First-principles data

Calculations on an F atom (in CHF2; bonded to C, and to Hf of the surface) of reacted CF2 (turned into CHF2 (with H from the slab, on Hf and O)) on amorphous HfO2 with 6.7 OH per nm² (coverage 0.84 per nm²) with PBEsol ΔSCF on r2SCAN+rVV10 geometries (remark: not checked against measurements; one small patch, and a learned potential made the glass; other products may be lower) yield an E_B(F 1s) − E_B(F 1s, F bonded to C in CF2 gas) of -4.68 eV.